Computed values

[B1WC] Zr4Pt4PbGeSn2 in Cm (remark: doubtful: it includes the strain energy of another functional's geometry): energy relative to the composition-weighted average of Zr2Pt2GeSn and Zr2Pt2PbSn in their R3m forms = 3.231 meV per atom